Calculations on the (221) surface plane of tetragonal SnZn<sub>2</sub>Zr in P4/mmm with DFT (r2SCAN) yield a surface energy of 1.15 J/m².
Calculations on the (101) surface of Th2C2Sb in C2/c with DFT (r2SCAN) yield a surface energy of 0.88 J/m².
With DFT (r2SCAN), we obtain for the (10-11) surface plane of trigonal Sr<sub>2</sub>H<sub>3</sub>I in P-3m1 a surface energy of 0.35 J/m².
Calculations on the (11-26) surface of HgCd4S5 in R3m with DFT (r2SCAN) (remark: perhaps lowered by a distortion) yield a surface energy of 0.57 J/m².
Calculations on the (10-13) surface of C14 ZrFe2 in P63/mmc with DFT (r2SCAN) yield a surface energy of 2.40 J/m².
Calculations on the (110) surface plane of CsCl-type KBr with DFT (r2SCAN) yield a surface energy of 0.20 J/m².
Calculations on the (010) surface plane of monoclinic AgNa<sub>2</sub>F<sub>4</sub> in P2<sub>1</sub>/c with DFT (r2SCAN) yield a surface energy of 0.34 J/m².
With DFT (r2SCAN), we obtain for the (111) surface plane of Ti2Ni-type RhHf<sub>2</sub> a surface energy of 1.94 J/m².
Calculations on the (010) surface plane of orthorhombic MgGeN<sub>2</sub> in Pna2<sub>1</sub> with r2SCAN+rVV10 yield a surface energy of 2.06 J/m².
With DFT (r2SCAN), we obtain for the (010) surface of Pr3OsSi in Fmmm (remark: perhaps lowered by a distortion) a surface energy of 0.74 J/m².
With DFT (r2SCAN), we obtain for the (213) surface of CoZn3 in I4/mmm a surface energy of 1.48 J/m².
Calculations on the (310) surface plane of rutile IrO<sub>2</sub> with DFT (r2SCAN) yield a surface energy of 2.27 J/m².
With r2SCAN+rVV10, we obtain for the (110) surface plane of orthorhombic TlRb<sub>5</sub>Se<sub>4</sub> in Pmmn a surface energy of 0.26 J/m².
Calculations on the (10-12) surface plane of C36 Zn<sub>2</sub>Nb with DFT (r2SCAN) yield a surface energy of 2.15 J/m².
With DFT (r2SCAN), we obtain for the (013) surface plane of orthorhombic K<sub>2</sub>SeO<sub>4</sub> in Pnma a surface energy of 0.32 J/m².
Calculations on the (10-10) surface of ScTe in P63/mmc with DFT (r2SCAN) yield a surface energy of 0.56 J/m².
Calculations on the (105) surface plane of tetragonal Gd<sub>2</sub>Ba<sub>3</sub>O<sub>7</sub> in I4/mmm with DFT (r2SCAN) yield a surface energy of 0.71 J/m².
With DFT (r2SCAN), we obtain for the (11-22) surface plane of C14 Mg<sub>2</sub>Tb a surface energy of 0.96 J/m².
With DFT (r2SCAN), we obtain for the (112) surface plane of tetragonal ordered AlAs<sub>0.5</sub>P<sub>0.5</sub> in P-4m2 a surface energy of 0.94 J/m².
With DFT (r2SCAN), we obtain for the (111) surface plane of bixbyite Sc<sub>2</sub>O<sub>3</sub> a surface energy of 1.14 J/m².
With DFT (r2SCAN), we obtain for the (100) surface plane of orthorhombic Lu<sub>2</sub>CaO<sub>4</sub> in Pnma a surface energy of 1.21 J/m².
Calculations on the (211) surface plane of orthorhombic NiCaC<sub>2</sub> in Amm2 (no spin) with DFT (r2SCAN) yield a surface energy of 1.40 J/m².
With DFT (r2SCAN), we obtain for the (100) surface plane of orthorhombic ZnCd<sub>2</sub>S<sub>3</sub> in Cmc2<sub>1</sub> a surface energy of 0.45 J/m².
Calculations on the (012) surface plane of orthorhombic Co<sub>2</sub>Si<sub>3</sub> in Pcca (no spin) with DFT (r2SCAN) yield a surface energy of 1.14 J/m².
With DFT (r2SCAN), we obtain for the (321) surface plane of CsCl-type HgCa a surface energy of 0.75 J/m².
With DFT (r2SCAN), we obtain for the (001) surface of ScHf4NbSi4 in Pm a surface energy of 2.23 J/m².
Calculations on the (112) surface plane of monoclinic Hf<sub>2</sub>Ag<sub>3</sub>F<sub>14</sub> in C2/m with DFT (r2SCAN) yield a surface energy of 0.44 J/m².
With DFT (r2SCAN), we obtain for the (100) surface plane of monoclinic NbCaO<sub>4</sub> in P2<sub>1</sub>/c (another cut) (remark: may be polar) a surface energy of 0.90 J/m².
Calculations on the (001) surface plane of tetragonal PbO in P4/nmm with DFT (r2SCAN) yield a surface energy of 0.07 J/m².
Calculations on the (11-3) surface plane of monoclinic Ga<sub>4</sub>Mn<sub>3</sub> in C2/m with DFT (r2SCAN) yield a surface energy of 1.11 J/m².
With r2SCAN+rVV10, we obtain for the (101) surface plane of tetragonal AlCd<sub>2</sub>AgS<sub>4</sub> in I-42m a surface energy of 0.63 J/m².
Calculations on the (20-1) surface plane of monoclinic As<sub>16</sub>S<sub>17</sub> in P2 with r2SCAN+rVV10 yield a surface energy of 0.17 J/m².